Computed values

- intermetallic Nb5Ru6Pt [C2/m]: vdW-DF-C09 D(E) averaged from about 0.4 eV below to about 0.4 eV above EF 0.782 states/eV per atom
- scandium tin oxide (Sc3SnO) [Pm-3m], Va_O[0] center, simulation box of 35 atoms: PBEsol D(E) averaged from about 0.4 eV below to about 0.4 eV above EF 0.907 states/eV per atom
- intermetallic Hf4PdCu [Cmmm], Fe_Cu center, substitution level 1/6: MS-PBEl D(E) averaged from about 0.4 eV below to about 0.4 eV above EF 0.669 states/eV per atom
- scandium titanium boride (Sc2TiB6) [P-31m]: optB86b-vdW D(E) averaged from about 0.4 eV below to about 0.4 eV above EF 0.272 states/eV per atom
- intermetallic Ca3Au8Sn3 [P-1]: r²SCAN D(E) averaged from about 0.4 eV below to about 0.4 eV above EF 0.354 states/eV per atom
- intermetallic LaIrAl6 [P4/mmm], Al_i[0] center, simulation box of 32 atoms: r²SCAN D(E) averaged from about 0.4 eV below to about 0.4 eV above EF 0.304 states/eV per atom
- magnesium lanthanum nickel antimonide (MgLa2Ni3Sb4) [P-4m2]: r2SCAN+rVV10 D(E) averaged from about 0.4 eV below to about 0.4 eV above EF 0.353 states/eV per atom
- intermetallic FeRhCo2 [I-4m2]: SOGGA D(E) averaged from about 0.4 eV below to about 0.4 eV above EF 1.385 states/eV per atom, near-EF spin polarization -25.98 %, highest spin moment of any atom 2.707 Bohr magnetons
- intermetallic Mg9In4 [I4/m], Mg_In[0] center, simulation box of 39 atoms: LDA D(E) averaged from about 0.4 eV below to about 0.4 eV above EF 0.390 states/eV per atom
- La4GeBiTe2 [P2/m], Sb_Bi center, substitution level 1/4: LDA D(E) averaged from about 0.4 eV below to about 0.4 eV above EF 0.325 states/eV per atom
- La8As5S3 [R-3m]: OFR2 D(E) averaged from about 0.4 eV below to about 0.4 eV above EF 0.354 states/eV per atom
- Ca2Cu3AlGe4 [P-4m2], neutral Ca vacancy, 30-atom cell: r²SCAN D(E) averaged from about 0.4 eV below to about 0.4 eV above EF 0.293 states/eV per atom
- intermetallic La2Rh3PdGa4 [C222], Sn_Ga center (site 1 of 3), substitution level 1/12: r²SCAN D(E) averaged from about 0.4 eV below to about 0.4 eV above EF 0.587 states/eV per atom
- Hf2Ti2CN3 [P4/mmm], Hf_Ti[0] center, simulation box of 32 atoms: PBEsol D(E) averaged from about 0.4 eV below to about 0.4 eV above EF 0.342 states/eV per atom
- Ca5GaGe2 [I4/mcm], neutral Ge-on-Ga antisite, 32-atom cell: rVV10 (remark: doubtful: the average over energy may be far from the value at the Fermi level itself, and can even change the other way) D(E) averaged from about 0.4 eV below to about 0.4 eV above EF 0.619 states/eV per atom
- uranium ruthenium silicide (URu2Si2) [C2/m], Zr_U center, substitution level 1/6: LDA D(E) averaged from about 0.4 eV below to about 0.4 eV above EF 1.246 states/eV per atom, near-EF spin polarization 10.08 %, total spin magnetic moment of the cell 1.289 Bohr magnetons, highest spin moment of any atom 1.404 Bohr magnetons